Crystal; Symmetry; Method; Formation enthalpy [eV atom⁻¹]
monoclinic BrMgO₂Sb; P2₁/m, no. 11; r2SCAN+rVV10; -1.9